{"compound": "ScZrAl4", "space_group": "F-43m", "method": "r2SCAN", "resistivity rise at 300 K [% per K]": 0.39, "resistivity at 77 K [μΩ cm]": 1.7, "resistivity of 8nm wire along best of three axes at 300 K [μΩ cm]": 50, "current weighted mean free path at 300 K [nm]": 16, "Drude lifetime at 300 K [fs]": 37, "electronic thermal conductivity by Wiedemann Franz at 300 K [W/(m K)]": 44}